Calculated properties

Compound & Case & Theory & Remark & Result \\
\hline
OH/H-terminated Si(100)-(2×1) (one of each per dimer, all OH on the same side of the dimer row) & surface O atom (bonded to Si, and to Mo of the adsorbate; 0.1 Å above the adsorbate-free surface's top heavy atom) beside reacted Mo(NtBu)2(NMe2)2 (turned into C12H31MoN4 (with H from the slab, on O)), θ = 0.42 nm⁻² & r2SCAN+rVV10 & the surface is metastable, as it has a lower form; other products may be lower & O-Si bond distance 1.62 angstrom; O–Mo bond length to the adsorbate 1.99 angstrom \\
amorphous SiO2 with 4.1 OH per nm² & surface O atom (bonded to Si, and to Zr of the adsorbate; 0.4 Å below the adsorbate-free surface's top heavy atom; one of 2 alike) beside the adsorbed product of the step O-H* + O-Zr(NEtMe)3* → (O)2Zr(NEtMe)2* + HNEtMe (earlier: Zr(NEtMe)4 binds at O-H and loses NEtMe as HNEtMe), coverage 0.69 per nm² & r2SCAN+rVV10 & one small patch, and a learned potential made the glass; the surface is metastable, as it has a lower form; the product may have lower forms & O-Si bond distance 1.60 angstrom; O–Zr bond length to the adsorbate 2.03 angstrom \\